crystal; system; method; remark; molecular E_ads, negative for exothermic adsorption [eV]
clean Ru(0001); dicarbonyl(methylcyclopentadienyl)(nitrosyl)molybdenum adsorbed, supercell area of 1.01 nm²; optB88-vdW//r2SCAN+rVV10; not checked against measurements; -4.08
methylated amorphous SiO2 (a model of SiOCH), with 2.8 Si-CH3 and 1.4 OH per nm²; "(2,4-dimethylpentadienyl)(ethylcyclopentadienyl)ruthenium adsorbed on a full inhibitor layer of butylphosphonic acid (bound by BuPO3H2 + OH* → PC4H10O3* + H2O; 0.7 per nm²), 1.45 nm² cell"; HSE06-D3(BJ)//r2SCAN+rVV10; "not checked against measurements; one patch of a glass that a learned potential made; the slab may have a lower form"; -0.97
clean W(110); "tetrakis(tert-butoxo)hafnium adsorbed on a full inhibitor layer of trimethoxy(propyl)silane (bound by Si(nPr)(OMe)3 → SiC5H13O2* + CH2O* + ½ H2; 2.0 per nm²), less one molecule per cell,, supercell area of 1.48 nm²"; rev-vdW-DF2//r2SCAN+rVV10; "not checked against measurements; the reference layer relaxed to a lower form"; -1.08
amorphous Si3N4 film surface with NH2 and NH site densities of 4.3 and 4.3 nm⁻², respectively; hexanethiol adsorbed, supercell area of 1.16 nm²; HSE06-D3(BJ)//r2SCAN+rVV10; "not checked against measurements; one patch of a glass that a learned potential made; the slab has a lower form"; -1.02
amorphous Al2O3 film surface with an areal OH density of 7.2/nm²; "dicarbonyl(methylcyclopentadienyl)(nitrosyl)molybdenum adsorbed on a full inhibitor layer of bis(dimethylamino)dimethylsilane (bound by SiMe2(NMe2)2 + H* → SiC4H12N* + C2H7N; 1.8 per nm²), less one molecule per cell,, supercell area of 1.11 nm²"; ωB97M-V//r2SCAN+rVV10; "not checked against measurements; one patch of a glass that a learned potential made; the slab has a lower form"; -1.25
clean Mo(110); (cyclopentadienyl)indium adsorbed, supercell area of 1.12 nm²; rev-vdW-DF2//r2SCAN+rVV10; "this method missed its lab check on desorption; the adsorbed molecule has a nearly broken bond"; -2.35
amorphous HfO2 with 6.7 OH per nm², carrying the product of Ru(tmm)(CO)3 → Ru(tmm)(CO)2* + CO; H2 adsorbed, 1.19 nm² cell; r2SCAN+rVV10; "not checked against measurements; one patch of a glass that a learned potential made"; -0.13
bare TiN(100) surface; "MoOCl4 adsorbed on a full inhibitor layer of acetylacetone (enol) (bound by Hacac → C5H7O2* + ½ H2; 3.4 per nm²), supercell area of 1.78 nm²"; rev-vdW-DF2//r2SCAN+rVV10; "not checked against measurements; its electronic state is in doubt; the adsorbed precursor is ionized, so this holds only at about one per cell"; -2.22